Calculated properties

We ran PET-MAD-S 1.6 (machine-learned potential) on Li3VS2Se2 (Cmm2) and found that its polycrystalline shear modulus in the Voigt-Reuss-Hill approximation is 5.41 GPa, its aggregate Young's modulus Y (VRH) is 14.24 GPa, its ν_VRH is 0.315, its longitudinal sound velocity vl (polycrystalline) is 2.994 km s⁻¹, its vt (polycrystal) is 1.555 km s⁻¹ and its Debye characteristic temperature from elastic data is 172.2 K.